Q: What does SCAN give for BAl3N4 (space group Cm)?
A: The computed electronic band gap is 4.53 eV.